DFT results

| crystal | space group | functional | remark | result |
|---|---|---|---|---|
| SrPbTi2O6 | No. 25 | r2SCAN | doubtful | hole effective mass (harmonic mean over directions) 1.014 m_e |
| KSnClI2 | No. 11 | r2SCAN+rVV10 | - | hole effective mass (harmonic mean over directions) 0.659 m_e; modulus of rigidity (Hill average) 9.46 GPa; Hill Young's modulus EH 23.91 GPa; VRH Poisson's ratio 0.263 |
| Cd2Zn2SeTe3 | Cm | r2SCAN | - | hole effective mass (harmonic mean over directions) 0.228 m_e |
| Mg2ZnCdS4 | No. 82 | r2SCAN | - | hole effective mass (harmonic mean over directions) 0.577 m_e; frequency of the highest optical mode at Γ in the computed cell 360.4 cm⁻¹; energy relative to the composition-weighted average of MgZnS2 and MgCdS2 in their I-42d forms 4.101 meV per atom |